First-principles data

NaLiMg2N2 (P4/nmm) by HSE06 → computed band gap 2.7 eV
α-Ni2SiO4 by r2SCAN+U → computed band gap 3.8 eV
Rb2CuMnCl6 (P4/mbm, #127) by r2SCAN+rVV10 → computed band gap 0.0 eV
Na5Li(O2)3 (P-6m2, #187) by r2SCAN → computed band gap 2.3 eV
Sc4N2S3 (C2/c, #15) by DD-r2SCANH → computed band gap 2.5 eV
scheelite-type AgReO4 by HSE06 → computed band gap 3.4 eV
Mn2IrPt (P4/mmm, #123) by r2SCAN → computed band gap 0.0 eV
AgPS3 (C2/m) by r2SCAN+D4 → computed band gap 1.6 eV